{"compound": "the gas-phase reaction BiH2(NCO) → BiH2 + NCO", "method": "ωB97M(2)//PBE0-D3(BJ)", "remark": "not checked against measurements", "DH_298 (bond dissociation enthalpy) [kJ mol⁻¹]": 284.3}
{"compound": "gas-phase reaction SeH(OH) → SeH + OH", "method": "PBE0-D3(BJ)", "remark": "not checked against measurements", "DH_298 (bond dissociation enthalpy) [kJ mol⁻¹]": 252.3, "reaction entropy change at 298 K, 1 bar [J/(mol K)]": 126}
{"compound": "gas-phase reaction SiH(NMe2)3 → Si(NMe2)3 + H", "method": "CCSD(T)//PBE0-D3(BJ)", "DH_298 (bond dissociation enthalpy) [kJ mol⁻¹]": 396.4}
{"compound": "gas-phase reaction P(tBu)3 → P(tBu)2 + tBu", "method": "ωB97M(2)//PBE0-D3(BJ)", "DH_298 (bond dissociation enthalpy) [kJ mol⁻¹]": 234.6}
{"compound": "gas-phase reaction Hf(tBu)4 → Hf(tBu)3 + tBu", "method": "PBE0-D3(BJ)", "remark": "not checked against measurements; the functionals disagree widely", "DH_298 (bond dissociation enthalpy) [kJ mol⁻¹]": 277.2, "reaction entropy change at 298 K, 1 bar [J/(mol K)]": 245}
{"compound": "gas-phase reaction ZnH(OMe) → Zn(OMe) + H", "method": "ωB97M-V//PBE0-D3(BJ)", "DH_298 (bond dissociation enthalpy) [kJ mol⁻¹]": 342.2, "Gibbs free energy of reaction at 298 K and 1 bar [kJ mol⁻¹]": 308, "Gibbs free energy of reaction at 500 K and 1 bar [kJ mol⁻¹]": 284, "Gibbs free energy of reaction at 700 K and 1 bar [kJ mol⁻¹]": 260}
{"compound": "gas-phase reaction MgCp(NiPr2) → MgCp + NiPr2", "method": "r2SCAN-D4//PBE0-D3(BJ)", "remark": "not checked against measurements", "DH_298 (bond dissociation enthalpy) [kJ mol⁻¹]": 272.5}
{"compound": "gas-phase reaction AsMe2F → AsMe2 + F", "method": "ωB97M-V//PBE0-D3(BJ)", "DH_298 (bond dissociation enthalpy) [kJ mol⁻¹]": 453.3, "Gibbs free energy of reaction at 298 K and 1 bar [kJ mol⁻¹]": 413, "Gibbs free energy of reaction at 500 K and 1 bar [kJ mol⁻¹]": 385, "Gibbs free energy of reaction at 700 K and 1 bar [kJ mol⁻¹]": 358}
{"compound": "gas-phase reaction Ti(MeCp)(NEt2)3 → Ti(MeCp)(NEt2)2 + NEt2", "method": "r2SCAN-D4//PBE0-D3(BJ)", "remark": "not checked against measurements", "DH_298 (bond dissociation enthalpy) [kJ mol⁻¹]": 255.9}
{"compound": "gas-phase reaction SiCl(NMe2)3 → Si(NMe2)3 + Cl", "method": "PBE0-D3(BJ)", "DH_298 (bond dissociation enthalpy) [kJ mol⁻¹]": 485.8, "reaction entropy change at 298 K, 1 bar [J/(mol K)]": 142}
{"compound": "gas-phase reaction Hf(NCO)(OMe)3 → Hf(OMe)3 + NCO", "method": "PBE0-D3(BJ)", "remark": "not checked against measurements", "DH_298 (bond dissociation enthalpy) [kJ mol⁻¹]": 518.5, "reaction entropy change at 298 K, 1 bar [J/(mol K)]": 203}
{"compound": "gas-phase reaction HfCl3(NH2) → HfCl2(NH2) + Cl", "method": "CCSD(T)//PBE0-D3(BJ)", "remark": "not checked against measurements", "DH_298 (bond dissociation enthalpy) [kJ mol⁻¹]": 504.6}
{"compound": "gas-phase reaction PMe2(hmds) → PMe2 + hmds", "system": "hmds: bis(trimethylsilyl)amido", "method": "ωB97M-V//PBE0-D3(BJ)", "remark": "not checked against measurements", "DH_298 (bond dissociation enthalpy) [kJ mol⁻¹]": 345.7, "Gibbs free energy of reaction at 298 K and 1 bar [kJ mol⁻¹]": 281, "Gibbs free energy of reaction at 500 K and 1 bar [kJ mol⁻¹]": 236, "Gibbs free energy of reaction at 700 K and 1 bar [kJ mol⁻¹]": 193}
{"compound": "the gas-phase reaction Sr(guan)2 → Sr(guan) + guan", "system": "guan: N,N'-diisopropyl-2-dimethylamidoguanidinato", "method": "ωB97M-V//PBE0-D3(BJ)", "remark": "not checked against measurements", "DH_298 (bond dissociation enthalpy) [kJ mol⁻¹]": 403.7, "Gibbs free energy of reaction at 298 K and 1 bar [kJ mol⁻¹]": 339, "Gibbs free energy of reaction at 500 K and 1 bar [kJ mol⁻¹]": 291, "Gibbs free energy of reaction at 700 K and 1 bar [kJ mol⁻¹]": 244}
{"compound": "gas-phase reaction Cu(acac)(py) → Cu(acac) + pyridine", "system": "acac: acetylacetonato, py: pyridine", "method": "CCSD(T)//PBE0-D3(BJ)", "DH_298 (bond dissociation enthalpy) [kJ mol⁻¹]": 137.9}
{"compound": "gas-phase reaction Sn(hfac)2 → Sn(hfac) + hfac", "system": "hfac: hexafluoroacetylacetonato", "method": "r2SCAN-D4//PBE0-D3(BJ)", "remark": "not checked against measurements", "DH_298 (bond dissociation enthalpy) [kJ mol⁻¹]": 365.7}
{"compound": "gas-phase reaction B(CF3)3 → B(CF3)2 + CF3", "method": "ωB97M(2)//PBE0-D3(BJ)", "remark": "not checked against measurements", "DH_298 (bond dissociation enthalpy) [kJ mol⁻¹]": 425.1}
{"compound": "gas-phase reaction TaF4(NEtMe) → TaF3(NEtMe) + F", "method": "PBE0-D3(BJ)", "DH_298 (bond dissociation enthalpy) [kJ mol⁻¹]": 569.3, "reaction entropy change at 298 K, 1 bar [J/(mol K)]": 135}
{"compound": "the gas-phase reaction Ni(MeCp)2 → Ni(MeCp) + MeCp", "method": "ωB97M-V//PBE0-D3(BJ)", "remark": "not checked against measurements; unsure, as CCSD(T) disagrees", "DH_298 (bond dissociation enthalpy) [kJ mol⁻¹]": 333.0, "Gibbs free energy of reaction at 298 K and 1 bar [kJ mol⁻¹]": 276, "Gibbs free energy of reaction at 500 K and 1 bar [kJ mol⁻¹]": 235, "Gibbs free energy of reaction at 700 K and 1 bar [kJ mol⁻¹]": 195}
{"compound": "the gas-phase reaction MoO2Cl2(OMe2) → MoO2Cl2 + Me2O", "method": "r2SCAN-D4//PBE0-D3(BJ)", "remark": "this method missed its lab check", "DH_298 (bond dissociation enthalpy) [kJ mol⁻¹]": 41.3}
{"compound": "gas-phase reaction ReCl(CO)5 → Re(CO)5 + Cl", "method": "PBE0-D3(BJ)", "DH_298 (bond dissociation enthalpy) [kJ mol⁻¹]": 342.5, "reaction entropy change at 298 K, 1 bar [J/(mol K)]": 135}
{"compound": "gas-phase reaction Ir(C5Me5)(CO)2 → Ir(C5Me5)(CO) + CO", "method": "CCSD(T)//PBE0-D3(BJ)", "remark": "not checked against measurements; a ground state's spin is unsure", "DH_298 (bond dissociation enthalpy) [kJ mol⁻¹]": 276.8}
{"compound": "gas-phase reaction ZnCl(acac) → ZnCl + acac", "system": "acac: acetylacetonato", "method": "CCSD(T)//PBE0-D3(BJ)", "remark": "not checked against measurements", "DH_298 (bond dissociation enthalpy) [kJ mol⁻¹]": 420.8}
{"compound": "gas-phase reaction FeCl3 → FeCl2 + Cl", "method": "ωB97M(2)//PBE0-D3(BJ)", "DH_298 (bond dissociation enthalpy) [kJ mol⁻¹]": 226.5}
{"compound": "gas-phase reaction TiCl3(Me-amd) → TiCl3 + Me-amd", "system": "Me-amd: N,N'-dimethylacetamidinato", "method": "PBE0-D3(BJ)", "remark": "not checked against measurements", "DH_298 (bond dissociation enthalpy) [kJ mol⁻¹]": 332.1, "reaction entropy change at 298 K, 1 bar [J/(mol K)]": 174}
{"compound": "gas-phase reaction SiH3(GeH3) → SiH3 + GeH3", "method": "CCSD(T)//PBE0-D3(BJ)", "DH_298 (bond dissociation enthalpy) [kJ mol⁻¹]": 305.6}
{"compound": "gas-phase reaction Ti(NHMe)(OMe)3 → Ti(OMe)3 + NHMe", "method": "r2SCAN-D4//PBE0-D3(BJ)", "remark": "not checked against measurements", "DH_298 (bond dissociation enthalpy) [kJ mol⁻¹]": 313.9}
{"compound": "gas-phase reaction Ag(dmamp) → Ag + dmamp", "system": "dmamp: 1-dimethylamino-2-methyl-2-propoxo", "method": "CCSD(T)//PBE0-D3(BJ)", "remark": "not checked against measurements; the program warned about an electronic state", "DH_298 (bond dissociation enthalpy) [kJ mol⁻¹]": 237.7}
{"compound": "the gas-phase reaction MoCl3(OiPr)2 → MoCl2(OiPr)2 + Cl", "method": "PBE0-D3(BJ)", "DH_298 (bond dissociation enthalpy) [kJ mol⁻¹]": 274.9, "reaction entropy change at 298 K, 1 bar [J/(mol K)]": 144}
{"compound": "the gas-phase reaction Fe(CO)4(PF3) → Fe(CO)3(PF3) + CO", "method": "r2SCAN-D4//PBE0-D3(BJ)", "remark": "this method missed its lab check", "DH_298 (bond dissociation enthalpy) [kJ mol⁻¹]": 185.9}
{"compound": "the gas-phase reaction CuCp(PF3) → CuCp + PF3", "method": "CCSD(T)//PBE0-D3(BJ)", "DH_298 (bond dissociation enthalpy) [kJ mol⁻¹]": 195.1}
{"compound": "gas-phase reaction AlF3(NH2Me) → AlF3 + MeNH2", "method": "ωB97M(2)//PBE0-D3(BJ)", "remark": "this method missed its lab check", "DH_298 (bond dissociation enthalpy) [kJ mol⁻¹]": 179.5}